## TlCuTe [Pnma]
r²SCAN, of the electrons alone results
birefringence: 0.413
refractive index: 4.522

## MoO3 [Pmc2_1]
r²SCAN, of the electrons alone, at long wavelengths results
birefringence: 0.562
refractive index: 2.306
experiment: MoO3 (Pnma): refractive index = 2.3

## Ba2CaBr6 [P-62m]
r²SCAN, of the electrons alone, at long wavelengths results
birefringence: 0.037
refractive index: 1.910

## Hg(CN)2 [I-42d]
r²SCAN, of the electrons alone, at long wavelengths results
birefringence: 0.171
refractive index: 1.644
experiment: refractive index = 1.645 (at 589 nm, 298 K)